Simulation summary

compound  space group  functional  remark  energy of mixing from FeSi2 and FeSn2 in the P4/mmm structure [meV/atom]
SnFe2Si3  No. 107  AM05  doubtful: it includes the strain energy of another functional's geometry  109.9